Relaxed structures from a DFT study of Hf(OtBu)4 adsorbed on Si0.5Ge0.5(100)-(2×1), with one H on each dimer atom

They can include metastable forms and reference structures, such as a clean host or a free molecule. Learned potentials proposed many of the starting structures, and made any amorphous part.

A slab (C16Ge56H84HfO4Si56), relaxed in r2SCAN+rVV10 with the first 64 atoms held:
217
Lattice="15.6507 0 0 0 15.6507 0 0 0 35" pbc="T T F"
H 3.106 1.932 5.044
H 12.511 1.949 5.015
H 0.802 1.977 5.049
H 4.72 1.985 5.044
H 7.021 1.953 5.046
H 8.6 1.961 5.017
H 10.97 1.971 5.021
H 14.876 1.952 5.017
H 0.786 5.855 5
H 3.148 5.877 5.029
H 4.722 5.863 5.037
H 7.016 5.871 5.036
H 8.607 5.855 5.006
H 10.966 5.875 5.018
H 12.543 5.861 5.042
H 14.841 5.87 5.036
H 0.775 9.786 5.017
H 3.144 9.796 5.021
H 4.685 9.774 5.015
H 7.051 9.777 5.017
H 8.627 9.803 5.049
H 10.931 9.757 5.044
H 12.545 9.81 5.044
H 14.847 9.778 5.046
H 0.782 13.68 5.006
H 3.14 13.701 5.018
H 4.718 13.687 5.042
H 7.015 13.696 5.036
H 8.612 13.68 5
H 10.973 13.703 5.029
H 12.547 13.688 5.037
H 14.841 13.697 5.036
Si 1.956 1.956 5.959
Si 5.869 1.956 5.959
Ge 9.782 1.956 5.959
Ge 13.694 1.956 5.959
Ge 1.956 5.869 5.959
Si 5.869 5.869 5.959
Ge 9.782 5.869 5.959
Si 13.694 5.869 5.959
Ge 1.956 9.782 5.959
Ge 5.869 9.782 5.959
Si 9.782 9.782 5.959
Si 13.694 9.782 5.959
Ge 1.956 13.694 5.959
Si 5.869 13.694 5.959
Ge 9.782 13.694 5.959
Si 13.694 13.694 5.959
Ge 1.956 0 7.343
Si 5.869 0 7.343
Si 9.782 0 7.343
Si 13.694 0 7.343
Si 1.956 3.913 7.343
Ge 5.869 3.913 7.343
Ge 9.782 3.913 7.343
Ge 13.694 3.913 7.343
Si 1.956 7.825 7.343
Si 5.869 7.825 7.343
Ge 9.782 7.825 7.343
Si 13.694 7.825 7.343
Ge 1.956 11.738 7.343
Ge 5.869 11.738 7.343
Si 9.782 11.738 7.343
Ge 13.694 11.738 7.343
Ge 7.826 0.001 8.72
Ge 0.026 3.919 8.745
Si 11.74 3.939 8.714
Si 3.89 3.963 8.706
Ge 0 7.826 8.724
Si 3.913 7.767 8.677
Si 11.766 7.794 8.688
Ge 7.851 11.747 8.739
Si 3.913 11.763 8.717
Si 11.717 11.79 8.702
Si 3.939 15.619 8.69
Si 11.739 15.593 8.676
Ge 7.821 3.953 8.785
Ge 7.795 7.789 8.757
Ge 15.647 11.779 8.791
Ge 15.62 15.616 8.764
Ge 11.761 1.934 9.986
Ge 3.934 1.955 9.991
Ge 3.929 9.758 9.99
Si 7.803 9.778 10.045
Ge 11.762 9.783 9.983
Si 7.804 1.96 10.059
Si 15.632 1.952 10.062
Si 3.937 5.874 10.14
Si 15.631 9.784 10.067
Si 11.766 13.7 10.137
Si 7.792 5.879 10.226
Ge 11.757 5.873 10.169
Ge 15.641 5.877 10.227
Ge 3.929 13.7 10.174
Ge 7.814 13.704 10.22
Si 15.618 13.706 10.237
Si 5.879 9.79 11.345
Ge 1.949 1.928 11.378
Si 5.877 1.937 11.357
Ge 9.774 1.952 11.365
Si 13.7 1.967 11.358
Ge 1.947 9.771 11.382
Ge 9.77 9.755 11.353
Si 13.697 9.764 11.357
Ge 2.012 5.877 11.628
Si 5.846 5.897 11.578
Ge 9.757 5.902 11.633
Si 13.685 5.869 11.641
Ge 1.933 13.727 11.649
Si 5.863 13.695 11.639
Ge 9.837 13.697 11.615
Si 13.668 13.721 11.586
Si 5.875 0.109 12.843
Si 13.707 0.123 12.823
Si 13.676 3.801 12.84
Si 5.885 7.949 12.81
Si 13.694 7.936 12.838
Si 5.855 11.623 12.825
Si 1.941 0.12 12.933
Ge 9.78 0.107 12.948
Ge 1.977 3.799 12.941
Ge 5.845 3.817 12.851
Ge 9.805 3.812 12.934
Si 9.76 7.95 12.902
Ge 1.982 11.635 12.949
Ge 9.797 11.617 12.921
Ge 13.665 11.639 12.861
Ge 1.955 7.928 12.978
Ge 3.936 0.724 14.127
Si 7.772 0.7 14.115
Si 15.619 0.702 14.079
Ge 11.806 0.765 14.148
Si 3.937 3.166 14.14
Si 11.796 3.209 14.114
Ge 15.593 3.154 14.13
Si 7.798 8.522 14.065
Ge 11.742 8.536 14.112
Si 15.582 8.528 14.119
Ge 3.998 8.595 14.147
Si 3.984 11.027 14.105
Ge 7.769 10.975 14.119
Si 11.746 10.982 14.135
Ge 7.801 3.149 14.162
Ge 15.624 10.969 14.166
H 7.722 0.164 15.508
H 15.547 0.181 15.476
H 3.994 3.681 15.54
H 11.84 3.751 15.505
H 11.765 7.944 15.529
H 7.75 7.984 15.458
H 15.479 8.029 15.517
H 4.057 11.544 15.495
H 11.77 11.512 15.53
H 4.004 0.173 15.559
H 11.867 0.219 15.584
H 7.753 3.68 15.605
H 15.538 3.666 15.579
H 4.113 8.085 15.586
H 7.726 11.5 15.564
H 15.562 11.464 15.62
H 2.407 13.367 15.669
H 2.675 6.342 15.881
H 0.926 6.229 16.148
H 0.83 13.448 16.473
C 1.904 6.094 16.612
H 13.65 9.743 16.581
C 1.893 13.672 16.584
H 2.008 14.752 16.7
H 2.013 5.041 16.88
H 4.504 12.975 17.064
H 13.908 12.137 17.351
O 1.939 8.348 17.476
H 12.187 9.537 17.556
C 13.276 9.469 17.57
O 2.319 11.533 17.576
H 4.198 6.994 17.794
H 13.559 8.432 17.767
C 2.465 12.934 17.789
C 2.041 6.972 17.853
C 3.949 13.243 17.963
H 4.103 14.307 18.159
C 13.513 11.846 18.327
H 12.43 11.985 18.316
H 15.597 6.853 18.37
Hf 1.516 9.992 18.45
C 3.404 6.755 18.503
O 15.278 10.263 18.584
C 13.871 10.393 18.625
H 3.525 5.718 18.824
C 0.914 6.653 18.836
H 4.354 12.672 18.801
H 0.64 13.066 18.941
C 1.695 13.328 19.049
H 0.941 5.606 19.143
H 13.937 12.504 19.087
H 1.766 14.402 19.237
H 3.51 7.405 19.374
H 1.006 7.271 19.734
H 2.101 12.802 19.916
C 13.397 9.996 20.019
H 12.31 10.067 20.096
H 13.695 8.969 20.238
O 2.214 9.827 20.228
H 13.842 10.654 20.767
H 4.524 10.332 21.367
H 3.525 11.79 21.447
C 2.417 9.941 21.625
H 3.479 8.06 21.737
H 1.025 11.586 21.802
C 3.664 10.789 21.858
H 1.733 7.925 22.001
H 0.301 9.99 22.047
C 2.613 8.539 22.196
C 1.186 10.599 22.24
H 3.878 10.881 22.924
H 2.772 8.581 23.275
H 1.302 10.713 23.32

A slab (C16Ge56H84HfO4Si56), relaxed in r2SCAN+rVV10 with the first 64 atoms held:
217
Lattice="15.6507 0 0 0 15.6507 0 0 0 35" pbc="T T F"
H 3.106 1.932 5.044
H 12.511 1.949 5.015
H 0.802 1.977 5.049
H 4.72 1.985 5.044
H 7.021 1.953 5.046
H 8.6 1.961 5.017
H 10.97 1.971 5.021
H 14.876 1.952 5.017
H 0.786 5.855 5
H 3.148 5.877 5.029
H 4.722 5.863 5.037
H 7.016 5.871 5.036
H 8.607 5.855 5.006
H 10.966 5.875 5.018
H 12.543 5.861 5.042
H 14.841 5.87 5.036
H 0.775 9.786 5.017
H 3.144 9.796 5.021
H 4.685 9.774 5.015
H 7.051 9.777 5.017
H 8.627 9.803 5.049
H 10.931 9.757 5.044
H 12.545 9.81 5.044
H 14.847 9.778 5.046
H 0.782 13.68 5.006
H 3.14 13.701 5.018
H 4.718 13.687 5.042
H 7.015 13.696 5.036
H 8.612 13.68 5
H 10.973 13.703 5.029
H 12.547 13.688 5.037
H 14.841 13.697 5.036
Si 1.956 1.956 5.959
Si 5.869 1.956 5.959
Ge 9.782 1.956 5.959
Ge 13.694 1.956 5.959
Ge 1.956 5.869 5.959
Si 5.869 5.869 5.959
Ge 9.782 5.869 5.959
Si 13.694 5.869 5.959
Ge 1.956 9.782 5.959
Ge 5.869 9.782 5.959
Si 9.782 9.782 5.959
Si 13.694 9.782 5.959
Ge 1.956 13.694 5.959
Si 5.869 13.694 5.959
Ge 9.782 13.694 5.959
Si 13.694 13.694 5.959
Ge 1.956 0 7.343
Si 5.869 0 7.343
Si 9.782 0 7.343
Si 13.694 0 7.343
Si 1.956 3.913 7.343
Ge 5.869 3.913 7.343
Ge 9.782 3.913 7.343
Ge 13.694 3.913 7.343
Si 1.956 7.825 7.343
Si 5.869 7.825 7.343
Ge 9.782 7.825 7.343
Si 13.694 7.825 7.343
Ge 1.956 11.738 7.343
Ge 5.869 11.738 7.343
Si 9.782 11.738 7.343
Ge 13.694 11.738 7.343
Ge 7.827 0.001 8.724
Ge 0.025 3.919 8.741
Si 11.74 3.938 8.718
Si 3.891 3.965 8.7
Ge 0 7.825 8.72
Si 3.914 7.769 8.673
Si 11.764 7.794 8.691
Ge 7.851 11.745 8.745
Si 3.914 11.763 8.714
Si 11.716 11.79 8.708
Si 3.939 15.616 8.685
Si 11.738 15.594 8.679
Ge 7.822 3.954 8.789
Ge 7.796 7.791 8.763
Ge 15.646 11.78 8.787
Ge 15.62 15.615 8.759
Ge 11.756 1.934 9.993
Ge 3.936 1.954 9.975
Ge 3.934 9.759 9.985
Ge 11.759 9.781 9.992
Si 7.809 1.96 10.066
Si 15.63 1.95 10.052
Si 3.94 5.876 10.131
Si 7.807 9.778 10.061
Si 15.629 9.784 10.059
Si 11.763 13.701 10.144
Si 7.795 5.881 10.234
Ge 11.755 5.874 10.174
Ge 15.639 5.876 10.22
Ge 3.931 13.698 10.169
Ge 7.817 13.702 10.227
Si 15.617 13.706 10.231
Si 5.87 1.936 11.344
Ge 1.952 1.926 11.354
Ge 9.775 1.956 11.385
Si 13.704 1.963 11.353
Ge 1.948 9.778 11.365
Si 5.874 9.789 11.356
Ge 9.773 9.756 11.378
Si 13.702 9.759 11.357
Ge 2.014 5.874 11.61
Si 5.843 5.897 11.576
Ge 9.759 5.899 11.649
Si 13.688 5.867 11.639
Ge 1.933 13.731 11.639
Si 5.86 13.694 11.64
Ge 9.837 13.702 11.632
Si 13.673 13.725 11.585
Si 5.87 0.112 12.831
Si 13.712 0.125 12.827
Ge 5.842 3.814 12.837
Si 13.68 3.797 12.829
Si 5.882 7.944 12.821
Si 13.7 7.93 12.844
Si 5.85 11.624 12.836
Si 1.942 0.128 12.914
Ge 1.982 3.794 12.913
Ge 1.955 7.931 12.946
Si 9.766 7.944 12.926
Ge 1.98 11.637 12.935
Ge 9.801 11.623 12.949
Ge 13.67 11.639 12.851
Ge 9.778 0.109 12.972
Ge 9.807 3.816 12.965
Ge 3.93 0.723 14.117
Si 7.755 0.711 14.109
Si 15.63 0.707 14.076
Si 3.934 3.166 14.126
Si 11.812 3.205 14.119
Ge 15.606 3.164 14.111
Si 7.795 8.518 14.077
Ge 11.757 8.541 14.125
Si 15.598 8.523 14.114
Ge 3.981 8.588 14.146
Si 3.971 11.032 14.113
Ge 7.762 10.97 14.129
Si 11.765 10.982 14.14
Ge 11.813 0.768 14.156
Ge 7.784 3.15 14.161
Ge 15.626 10.973 14.162
H 3.974 0.159 15.547
H 7.665 0.202 15.501
H 15.588 0.17 15.469
H 3.974 3.692 15.523
H 11.911 3.716 15.513
H 15.584 3.721 15.542
H 7.733 7.989 15.472
H 15.55 7.987 15.507
H 11.835 11.484 15.543
H 4.018 11.574 15.503
H 11.903 0.256 15.601
H 7.68 3.657 15.603
H 4.042 8.043 15.583
H 11.813 7.993 15.559
H 7.689 11.479 15.578
H 15.577 11.503 15.606
H 9.207 13.983 15.594
H 9.151 5.427 15.9
H 10.885 5.529 16.247
H 10.859 13.891 16.233
C 9.809 13.687 16.456
H 9.692 12.612 16.605
H 13.728 1.916 16.66
C 9.889 5.662 16.669
H 9.771 6.711 16.947
H 7.278 14.478 17.166
O 9.543 0.198 17.456
O 9.801 3.396 17.483
C 14.087 2.305 17.615
H 15.178 2.264 17.614
H 13.778 3.349 17.699
H 7.541 4.763 17.741
C 9.374 14.454 17.699
H 13.553 15.271 17.669
C 9.694 4.763 17.886
C 7.904 14.192 18.013
H 7.734 13.134 18.226
Hf 10.214 1.741 18.436
H 11.767 4.854 18.493
C 8.308 4.979 18.486
C 13.916 0.019 18.619
H 15.002 15.562 18.645
O 12.1 1.561 18.698
H 11.298 14.256 18.668
C 13.51 1.482 18.76
H 8.183 6.01 18.824
C 10.782 5.053 18.921
C 10.248 14.047 18.885
H 7.597 14.777 18.882
H 10.146 12.982 19.105
H 10.75 6.094 19.25
H 8.162 4.311 19.338
H 13.488 15.079 19.431
H 10.65 4.417 19.802
H 9.959 14.606 19.78
C 13.957 2.043 20.106
O 9.372 1.812 20.159
H 15.045 2.021 20.197
H 13.621 3.077 20.21
H 13.528 1.455 20.92
H 7.185 0.88 21.272
H 8.464 15.317 21.44
C 9.155 1.715 21.555
H 7.705 3.317 21.565
H 10.855 0.41 21.833
C 8.108 0.633 21.801
H 9.372 3.849 21.838
H 11.221 2.131 22.021
C 8.646 3.064 22.056
C 10.478 1.358 22.224
H 7.885 0.542 22.866
H 8.478 3.038 23.134
H 10.358 1.264 23.305

A slab (C16Ge56H84HfO4Si56), relaxed in r2SCAN+rVV10 with the first 64 atoms held:
217
Lattice="15.6507 0 0 0 15.6507 0 0 0 35" pbc="T T F"
H 3.106 1.932 5.044
H 12.511 1.949 5.015
H 0.802 1.977 5.049
H 4.72 1.985 5.044
H 7.021 1.953 5.046
H 8.6 1.961 5.017
H 10.97 1.971 5.021
H 14.876 1.952 5.017
H 0.786 5.855 5
H 3.148 5.877 5.029
H 4.722 5.863 5.037
H 7.016 5.871 5.036
H 8.607 5.855 5.006
H 10.966 5.875 5.018
H 12.543 5.861 5.042
H 14.841 5.87 5.036
H 0.775 9.786 5.017
H 3.144 9.796 5.021
H 4.685 9.774 5.015
H 7.051 9.777 5.017
H 8.627 9.803 5.049
H 10.931 9.757 5.044
H 12.545 9.81 5.044
H 14.847 9.778 5.046
H 0.782 13.68 5.006
H 3.14 13.701 5.018
H 4.718 13.687 5.042
H 7.015 13.696 5.036
H 8.612 13.68 5
H 10.973 13.703 5.029
H 12.547 13.688 5.037
H 14.841 13.697 5.036
Si 1.956 1.956 5.959
Si 5.869 1.956 5.959
Ge 9.782 1.956 5.959
Ge 13.694 1.956 5.959
Ge 1.956 5.869 5.959
Si 5.869 5.869 5.959
Ge 9.782 5.869 5.959
Si 13.694 5.869 5.959
Ge 1.956 9.782 5.959
Ge 5.869 9.782 5.959
Si 9.782 9.782 5.959
Si 13.694 9.782 5.959
Ge 1.956 13.694 5.959
Si 5.869 13.694 5.959
Ge 9.782 13.694 5.959
Si 13.694 13.694 5.959
Ge 1.956 0 7.343
Si 5.869 0 7.343
Si 9.782 0 7.343
Si 13.694 0 7.343
Si 1.956 3.913 7.343
Ge 5.869 3.913 7.343
Ge 9.782 3.913 7.343
Ge 13.694 3.913 7.343
Si 1.956 7.825 7.343
Si 5.869 7.825 7.343
Ge 9.782 7.825 7.343
Si 13.694 7.825 7.343
Ge 1.956 11.738 7.343
Ge 5.869 11.738 7.343
Si 9.782 11.738 7.343
Ge 13.694 11.738 7.343
Ge 7.827 0 8.724
Ge 0.025 3.92 8.742
Si 11.74 3.94 8.72
Si 3.891 3.963 8.703
Ge 0 7.823 8.719
Si 3.914 7.765 8.671
Si 11.764 7.794 8.693
Ge 7.852 11.743 8.744
Si 3.914 11.765 8.711
Si 11.716 11.787 8.707
Si 3.94 15.621 8.685
Si 11.738 15.594 8.678
Ge 7.822 3.955 8.79
Ge 7.797 7.792 8.764
Ge 15.646 11.78 8.785
Ge 15.62 15.618 8.759
Ge 11.756 1.935 9.992
Ge 3.936 1.955 9.985
Ge 3.935 9.758 9.973
Ge 11.758 9.78 9.995
Si 7.807 1.96 10.065
Si 15.628 1.952 10.055
Si 3.939 5.873 10.135
Si 7.811 9.777 10.063
Si 15.631 9.783 10.055
Si 11.762 13.7 10.139
Si 7.796 5.881 10.236
Ge 11.755 5.875 10.18
Ge 15.639 5.876 10.223
Ge 3.933 13.702 10.164
Ge 7.817 13.701 10.225
Si 15.618 13.708 10.227
Si 5.87 9.791 11.344
Ge 1.948 1.93 11.362
Si 5.874 1.934 11.356
Ge 9.773 1.954 11.382
Si 13.7 1.965 11.357
Ge 1.953 9.775 11.354
Ge 9.776 9.754 11.387
Si 13.706 9.76 11.353
Ge 2.011 5.874 11.617
Si 5.843 5.897 11.579
Si 13.69 5.872 11.648
Ge 1.936 13.732 11.63
Si 5.859 13.693 11.636
Ge 9.838 13.692 11.627
Si 13.672 13.723 11.577
Ge 9.758 5.908 11.657
Si 5.869 0.105 12.841
Si 13.711 0.121 12.821
Ge 5.839 3.813 12.849
Si 13.679 3.799 12.839
Si 13.704 7.939 12.849
Si 5.881 7.951 12.808
Si 5.85 11.624 12.824
Ge 13.672 11.641 12.84
Si 1.94 0.123 12.912
Ge 1.975 3.795 12.928
Ge 1.957 7.937 12.946
Si 9.765 7.948 12.946
Ge 1.989 11.637 12.915
Ge 9.779 0.101 12.961
Ge 9.803 3.814 12.958
Ge 9.801 11.623 12.956
Ge 3.925 0.718 14.122
Si 7.763 0.693 14.116
Si 15.626 0.696 14.073
Ge 11.812 0.76 14.15
Ge 15.598 3.15 14.126
Si 3.93 3.162 14.135
Si 11.805 3.202 14.119
Si 7.781 8.533 14.072
Si 15.604 8.539 14.116
Ge 3.986 8.593 14.141
Ge 11.765 8.554 14.133
Si 3.974 11.036 14.103
Ge 7.755 10.975 14.124
Si 11.773 10.99 14.139
Ge 15.637 10.991 14.142
Ge 7.787 3.139 14.165
H 7.697 0.165 15.511
H 15.578 0.159 15.466
H 3.973 3.684 15.533
H 11.875 3.724 15.515
H 7.678 8.029 15.467
H 15.562 8.005 15.51
H 11.867 11.484 15.539
H 4.016 11.583 15.492
H 3.965 0.154 15.551
H 11.892 0.228 15.589
H 7.703 3.649 15.613
H 15.556 3.672 15.572
H 9.082 6.17 15.635
H 4.05 8.049 15.578
H 11.852 8.033 15.575
H 7.664 11.47 15.57
H 15.616 11.562 15.568
H 9.141 13.265 15.789
H 10.782 6.085 16.131
H 10.867 13.379 16.174
C 9.755 5.894 16.449
H 9.646 4.824 16.635
C 9.86 13.525 16.568
H 13.757 9.819 16.683
H 9.736 14.583 16.809
H 7.304 6.758 17.345
O 9.598 8.081 17.427
O 9.76 11.288 17.452
C 14.085 10.268 17.623
H 15.176 10.259 17.645
H 13.745 11.306 17.644
H 7.488 12.649 17.612
C 9.433 6.692 17.707
H 13.638 7.579 17.808
C 9.638 12.665 17.808
C 7.988 6.458 18.14
H 7.815 5.404 18.367
Hf 10.212 9.648 18.411
C 8.236 12.893 18.368
H 11.427 6.479 18.515
H 11.694 12.791 18.463
C 13.958 8.036 18.747
O 12.097 9.528 18.706
H 8.099 13.934 18.669
C 10.396 6.294 18.824
H 15.045 7.962 18.813
C 13.508 9.493 18.8
C 10.697 12.995 18.861
H 7.765 7.05 19.03
H 10.295 5.236 19.075
H 8.072 12.253 19.237
H 10.649 14.045 19.156
H 13.521 7.475 19.576
H 10.193 6.876 19.729
H 10.547 12.385 19.757
O 9.352 9.685 20.126
C 13.913 10.137 20.122
H 14.999 10.147 20.232
H 13.549 11.166 20.163
H 13.483 9.584 20.958
H 7.331 8.509 21.328
H 8.775 7.504 21.53
C 9.164 9.633 21.529
H 7.514 11.025 21.455
H 9.092 11.786 21.718
C 8.287 8.426 21.849
H 11.03 8.594 21.849
H 11.158 10.357 21.938
C 8.473 10.921 21.965
C 10.53 9.501 22.195
H 8.093 8.36 22.921
H 8.295 10.921 23.042
H 10.434 9.453 23.281

A slab (C16Ge56H84HfO4Si56), relaxed in r2SCAN+rVV10 with the first 64 atoms held:
217
Lattice="15.6507 0 0 0 15.6507 0 0 0 35" pbc="T T F"
H 3.106 1.932 5.044
H 12.511 1.949 5.015
H 0.802 1.977 5.049
H 4.72 1.985 5.044
H 7.021 1.953 5.046
H 8.6 1.961 5.017
H 10.97 1.971 5.021
H 14.876 1.952 5.017
H 0.786 5.855 5
H 3.148 5.877 5.029
H 4.722 5.863 5.037
H 7.016 5.871 5.036
H 8.607 5.855 5.006
H 10.966 5.875 5.018
H 12.543 5.861 5.042
H 14.841 5.87 5.036
H 0.775 9.786 5.017
H 3.144 9.796 5.021
H 4.685 9.774 5.015
H 7.051 9.777 5.017
H 8.627 9.803 5.049
H 10.931 9.757 5.044
H 12.545 9.81 5.044
H 14.847 9.778 5.046
H 0.782 13.68 5.006
H 3.14 13.701 5.018
H 4.718 13.687 5.042
H 7.015 13.696 5.036
H 8.612 13.68 5
H 10.973 13.703 5.029
H 12.547 13.688 5.037
H 14.841 13.697 5.036
Si 1.956 1.956 5.959
Si 5.869 1.956 5.959
Ge 9.782 1.956 5.959
Ge 13.694 1.956 5.959
Ge 1.956 5.869 5.959
Si 5.869 5.869 5.959
Ge 9.782 5.869 5.959
Si 13.694 5.869 5.959
Ge 1.956 9.782 5.959
Ge 5.869 9.782 5.959
Si 9.782 9.782 5.959
Si 13.694 9.782 5.959
Ge 1.956 13.694 5.959
Si 5.869 13.694 5.959
Ge 9.782 13.694 5.959
Si 13.694 13.694 5.959
Ge 1.956 0 7.343
Si 5.869 0 7.343
Si 9.782 0 7.343
Si 13.694 0 7.343
Si 1.956 3.913 7.343
Ge 5.869 3.913 7.343
Ge 9.782 3.913 7.343
Ge 13.694 3.913 7.343
Si 1.956 7.825 7.343
Si 5.869 7.825 7.343
Ge 9.782 7.825 7.343
Si 13.694 7.825 7.343
Ge 1.956 11.738 7.343
Ge 5.869 11.738 7.343
Si 9.782 11.738 7.343
Ge 13.694 11.738 7.343
Ge 7.827 -0.001 8.725
Ge 0.025 3.918 8.74
Si 11.739 3.937 8.718
Si 3.891 3.962 8.7
Ge 0 7.824 8.719
Si 3.913 7.766 8.67
Si 11.764 7.795 8.692
Ge 7.853 11.743 8.745
Si 3.914 11.767 8.711
Si 11.715 11.787 8.708
Si 3.939 15.619 8.687
Si 11.738 15.591 8.68
Ge 7.823 3.954 8.789
Ge 7.797 7.793 8.763
Ge 15.646 11.781 8.785
Ge 15.62 15.616 8.76
Ge 11.755 1.933 9.992
Ge 3.935 1.955 9.984
Ge 3.932 9.761 9.972
Ge 11.757 9.78 9.996
Si 7.807 1.959 10.065
Si 15.628 1.952 10.055
Si 3.939 5.871 10.129
Si 7.812 9.778 10.063
Si 15.631 9.784 10.053
Si 11.761 13.697 10.145
Si 7.795 5.881 10.233
Ge 11.754 5.874 10.174
Ge 15.639 5.874 10.218
Ge 3.93 13.7 10.168
Ge 7.819 13.7 10.229
Si 15.617 13.706 10.23
Si 5.868 9.791 11.339
Ge 1.947 1.928 11.362
Si 5.873 1.936 11.354
Ge 9.772 1.951 11.383
Si 13.7 1.964 11.356
Ge 1.952 9.78 11.355
Ge 9.775 9.754 11.391
Si 13.706 9.758 11.35
Ge 2.013 5.87 11.608
Si 5.841 5.896 11.572
Si 13.688 5.867 11.638
Ge 1.932 13.727 11.639
Si 5.859 13.693 11.638
Ge 9.837 13.69 11.638
Si 13.672 13.719 11.584
Ge 9.758 5.909 11.651
Si 5.867 0.108 12.84
Si 13.71 0.121 12.822
Ge 5.837 3.817 12.845
Si 13.679 3.8 12.836
Si 5.879 7.949 12.8
Si 13.702 7.931 12.834
Si 5.848 11.621 12.822
Ge 13.673 11.632 12.848
Si 1.939 0.123 12.914
Ge 1.975 3.795 12.925
Ge 1.962 7.932 12.931
Si 9.765 7.944 12.945
Ge 1.981 11.632 12.934
Ge 9.777 0.103 12.971
Ge 9.804 3.817 12.95
Ge 9.8 11.618 12.969
Ge 3.924 0.72 14.121
Si 7.757 0.708 14.116
Si 15.625 0.699 14.074
Si 3.929 3.164 14.133
Si 11.803 3.21 14.116
Ge 15.597 3.152 14.124
Si 7.777 8.525 14.066
Ge 11.769 8.54 14.129
Si 15.607 8.51 14.099
Ge 3.985 8.586 14.135
Si 3.975 11.03 14.106
Ge 7.747 10.966 14.126
Si 11.777 10.976 14.147
Ge 11.814 0.769 14.152
Ge 7.788 3.153 14.16
Ge 15.629 10.961 14.16
H 7.672 0.196 15.515
H 15.576 0.164 15.468
H 3.972 3.688 15.531
H 11.867 3.738 15.51
H 15.581 7.945 15.479
H 7.658 8.016 15.458
H 4.025 11.571 15.496
H 3.967 0.157 15.551
H 11.905 0.245 15.594
H 7.712 3.667 15.608
H 15.556 3.677 15.569
H 4.048 8.037 15.57
H 11.863 8.008 15.562
H 7.64 11.453 15.573
H 11.889 11.463 15.551
H 15.582 11.491 15.605
H 8.934 13.4 15.604
H 9.034 6.221 15.718
H 10.697 13.424 15.801
H 10.758 6.132 16.118
C 9.746 13.649 16.288
C 9.75 5.988 16.508
H 9.71 14.722 16.487
H 9.633 4.935 16.775
H 13.973 9.516 16.809
O 9.665 8.244 17.347
O 9.676 11.467 17.298
H 7.367 6.927 17.498
H 7.453 12.871 17.578
C 9.613 12.863 17.588
C 9.515 6.875 17.727
H 13.705 7.998 17.678
C 14.132 9 17.758
H 15.207 8.908 17.924
H 13.922 11.703 18.021
H 11.72 12.99 18.053
C 8.268 13.154 18.247
C 8.101 6.681 18.267
Hf 10.199 9.87 18.289
H 11.557 6.719 18.416
C 10.764 13.226 18.525
H 8.17 14.216 18.486
H 7.941 5.647 18.581
O 12.087 9.886 18.587
C 10.55 6.547 18.803
H 10.75 14.29 18.773
C 13.464 9.779 18.885
C 14.046 11.186 18.974
H 10.475 5.505 19.12
H 7.936 7.338 19.124
H 15.111 11.152 19.212
H 8.172 12.577 19.17
H 10.693 12.661 19.46
H 10.401 7.178 19.684
H 13.533 11.758 19.75
O 9.326 9.895 19.991
H 13.161 8.053 20.147
C 13.608 9.046 20.215
H 14.658 8.937 20.492
H 6.932 9.288 20.905
H 7.119 11.047 20.858
H 13.097 9.603 21.004
C 8.93 9.976 21.347
C 7.414 10.14 21.387
H 9.319 12.099 21.472
H 8.867 7.829 21.58
H 10.706 11.077 21.891
H 10.434 8.559 21.978
C 9.351 8.688 22.048
C 9.622 11.181 21.979
H 7.057 10.206 22.416
H 9.366 11.269 23.036
H 9.072 8.709 23.103

The free adsorbate (C16H36HfO4), relaxed in r2SCAN+rVV10:
57
C16H36HfO4
Hf 0.139 0.012 -0.27
C -3.71 -0.825 -0.902
C -3.149 0.353 -0.111
C -3.731 0.381 1.299
C -3.421 1.669 -0.834
O -1.751 0.187 -0.003
H -4.793 -0.741 -1.018
H -3.256 -0.861 -1.895
H -3.488 -1.761 -0.387
H -3.497 -0.55 1.818
H -4.815 0.502 1.271
H -3.302 1.209 1.865
H -2.983 2.499 -0.276
H -4.493 1.846 -0.938
H -2.974 1.649 -1.83
C 2.048 -1.493 3.111
C 1.22 -0.24 2.838
C 1.993 1.012 3.242
C -0.119 -0.309 3.566
O 0.971 -0.174 1.449
H 2.985 -1.451 2.554
H 2.277 -1.587 4.173
H 1.498 -2.382 2.795
H 2.221 1.006 4.309
H 2.929 1.07 2.685
H 1.403 1.904 3.019
H -0.719 0.572 3.33
H -0.674 -1.193 3.247
H 0.022 -0.356 4.647
C 2.127 -3.267 -0.934
C 0.723 -2.953 -1.442
C 0.581 -3.332 -2.913
C -0.326 -3.674 -0.598
O 0.511 -1.559 -1.328
H 2.341 -4.336 -1.001
H 2.868 -2.726 -1.525
H 2.225 -2.957 0.109
H 1.309 -2.783 -3.511
H -0.419 -3.078 -3.269
H 0.742 -4.402 -3.059
H -1.328 -3.41 -0.942
H -0.211 -4.758 -0.662
H -0.229 -3.38 0.451
C 1.587 2.906 -2.999
C 1.314 2.842 -1.499
C 0.254 3.866 -1.1
C 2.599 3.062 -0.706
O 0.822 1.553 -1.198
H 1.972 3.886 -3.286
H 2.32 2.147 -3.278
H 0.667 2.717 -3.555
H 0.587 4.883 -1.316
H 0.045 3.789 -0.03
H -0.672 3.679 -1.647
H 3.022 4.048 -0.909
H 3.338 2.304 -0.973
H 2.397 2.984 0.365
